Calculated properties

formula & space group & functional & result \\
\hline
Sc6Y3GaN10 & Amm2 & PBEsol & volumetric mass density 5.109 g cm⁻³; average nearest-neighbor distance 2.186 angstrom; unit cell dimension a 4.588 angstrom; lattice parameter b 4.585 angstrom; c-axis length 23.06 angstrom; average bond length from Ga to its 6 closest atoms 2.353 angstrom \\
Li2AgAu5 & C222 & LDA & volumetric mass density 14.80 g cm⁻³; average nearest-neighbor distance 2.759 angstrom; unit cell dimension a 5.527 angstrom; lattice parameter b 8.130 angstrom; c-axis length 5.525 angstrom; average bond length from Ag to its 12 closest atoms 2.802 angstrom \\
Sn$_{3}$Si & I$\bar{4}$2d & PBEsol & volumetric mass density 6.634 g cm⁻³; average nearest-neighbor distance 2.821 angstrom; unit cell dimension a 7.910 angstrom; c-axis length 6.149 angstrom; average bond length from Sn to its 6 closest atoms 3.008 angstrom; average bond length from Si to its 6 closest atoms 2.849 angstrom \\
CsKAgInCl6 & F-43m & PBEsol & volumetric mass density 3.666 g cm⁻³; average nearest-neighbor distance 2.761 angstrom; unit cell dimension a 10.32 angstrom; average bond length from Cs to its 12 closest atoms 3.651 angstrom; average bond length from K to its 12 closest atoms 3.651 angstrom \\
Ga2BAl3As6 & P31m & PBEsol & volumetric mass density 4.472 g cm⁻³; average nearest-neighbor distance 2.294 angstrom; unit cell dimension a 6.737 angstrom; c-axis length 6.432 angstrom; average bond length from Ga to its 4 closest atoms 2.493 angstrom; average bond length from B to its 4 closest atoms 2.112 angstrom \\
ZrHf$_{3}$O$_{8}$ & Pmm2 & LDA & volumetric mass density 5.181 g cm⁻³; average nearest-neighbor distance 1.965 angstrom; unit cell dimension a 3.948 angstrom; lattice parameter b 6.403 angstrom; c-axis length 9.569 angstrom; average bond length from Hf to its 5 closest atoms 2.004 angstrom \\
Se$_{3}$S & Im$\bar{3}$m & LDA & volumetric mass density 5.600 g cm⁻³; average nearest-neighbor distance 2.712 angstrom; unit cell dimension a 5.423 angstrom; average bond length from S to its 6 closest atoms 2.712 angstrom; average bond length from Se to its 6 closest atoms 2.712 angstrom \\
Bi$_{4}$Se$_{3}$S$_{2}$Te & Cm & PBE+D3(BJ) & volumetric mass density 7.444 g cm⁻³; average nearest-neighbor distance 2.864 angstrom; unit cell dimension a 19.25 angstrom; lattice parameter b 4.136 angstrom; c-axis length 7.140 angstrom; β (conventional cell) 97.08 degrees \\